Computed values

formula & symmetry & functional & average gadolinium spin moment with its induced spin polarisation included [μ_B] \\
\hline
Gd2TeS2 & P-3m1 & r2SCAN+rVV10 & 7 \\